DFT results

At the r2SCAN level, a Si dangling bond (backed by three O) with Al in place of the Si near the interface of SiO2 on Si0.5Ge0.5(001) strained to Si (3.2 Å into the amorphous SiO2 from interface 2) (remark: one site in one model; not checked against measurements) shows a passivation reaction energy (negative if exothermic) exchanging atoms with fcc Al and Si (Fermi level at mid-gap of Si0.5Ge0.5) of -2.09 eV.